GGA-PBEsol run on AgAl₂B₆ (space group P6/mmm, #191) finished: bulk modulus = 189 GPa